4H-silicon carbide, F–Mg complex (F<sub>i</sub>–Mg<sub>Si</sub>), 4H polytype, charge +1, spin 1, on the quasi-cubic site of Si, about Cs symmetry, nucleus: C with 4 Si at 1.88 to 1.90 Å, 2.82 Å from the atom with the most spin, mean of 2 alike / r2SCAN on HSE06 geometries (remark: in a test radical the isotropic part was over 25% off the all-electron value) / ¹³C isotropic hyperfine parameter a<sub>iso</sub>: 8.39 MHz / dipolar ¹³C hyperfine coupling constant T (A∥ = a<sub>iso</sub> + 2T): 3.55 MHz